Simulation summary

formula  space group  system  theory  remark  result
Hf-Zr-Zn compound HfZr4Zn  P4/mmm, tetragonal  -0.75% biaxial strain parallel to (100)  GGA-PBEsol  -  average DOS within approximately ±0.2 eV of the Fermi level 1.200 states/eV per atom; strain energy per atom 1.183 meV atom⁻¹; mean in-plane stress (negative in compression) -1.169 GPa
In2AlP3  I4/mmm  on the lattice of In2AlAs3  GGA-PBEsol  -  average DOS within approximately ±0.2 eV of the Fermi level 0.527 states/eV per atom
Ag-Al compound Ag2Al3  I4/mmm, tetragonal  -  HSE06 hybrid DFT  -  average DOS within approximately ±0.2 eV of the Fermi level 0.227 states/eV per atom
AlAgF6  R-3  -  GGA-PBEsol  doubtful: a missing or small moment may come from starting with too little spin, or none  average DOS within approximately ±0.2 eV of the Fermi level 1.310 states/eV per atom
Ti5C4O  R-3m, rhombohedral  -  HSE06 hybrid DFT  -  average DOS within approximately ±0.2 eV of the Fermi level 0.305 states/eV per atom
Fe2PtB2  P4/mbm  -  BLYP  -  average DOS within approximately ±0.2 eV of the Fermi level 0.659 states/eV per atom; spin polarization P close to the Fermi level -23.93 %; largest local spin magnetic moment μ_spin 2.025 μ_B
Ba2Zn2As2O  I4/mmm, tetragonal  -  GGA-PBEsol  -  average DOS within approximately ±0.2 eV of the Fermi level 0.252 states/eV per atom
Ra-Cr-Bi compound RaCr2Bi2  I4/mmm, tetragonal  P = 1 GPa  HSE06 hybrid DFT  -  average DOS within approximately ±0.2 eV of the Fermi level 0.326 states/eV per atom; largest local spin magnetic moment μ_spin 3.997 μ_B
tin lead arsenide SnPbAs2  R3m, rhombohedral  -  r2SCAN+rVV10  -  average DOS within approximately ±0.2 eV of the Fermi level 0.418 states/eV per atom; average Fermi velocity 7.882 10⁵ m/s; Hill shear modulus 18.64 GPa; E_Hill 50.78 GPa; elastic constant C11 97.39 GPa; elastic constant C12 36.65 GPa
Nb-Cu compound NbCu3  Fm-3m, cubic  -  r2SCAN meta-GGA  -  average DOS within approximately ±0.2 eV of the Fermi level 0.358 states/eV per atom; average Fermi velocity 4.215 10⁵ m/s
strontium copper palladium phosphide Sr2CuPd3P4  P-4m2, tetragonal  -  vdW-DF-C09  -  average DOS within approximately ±0.2 eV of the Fermi level 0.356 states/eV per atom
titanium carbide TiC  P-6m2, hexagonal  -  WC  -  average DOS within approximately ±0.2 eV of the Fermi level 0.202 states/eV per atom
lead cadmium selenide PbCdSe2  P4/mmm, tetragonal  -  HSE06 hybrid DFT  -  average DOS within approximately ±0.2 eV of the Fermi level 0.290 states/eV per atom
hafnium vanadium molybdenum nitride Hf4VMoN4  Cm, monoclinic  -  HSE06 hybrid DFT  -  average DOS within approximately ±0.2 eV of the Fermi level 0.253 states/eV per atom
YScAu2Pb2  P3m1  -  HSE06 hybrid DFT  doubtful: the average over energy may be far from the value at the Fermi level itself, and can even change the other way  average DOS within approximately ±0.2 eV of the Fermi level 0.156 states/eV per atom
Co-Cu-Bi compound CoCuBi  F-43m, cubic  -  HSE06 hybrid DFT  -  average DOS within approximately ±0.2 eV of the Fermi level 0.335 states/eV per atom; spin polarization P close to the Fermi level -9.84 %; largest local spin magnetic moment μ_spin 1.969 μ_B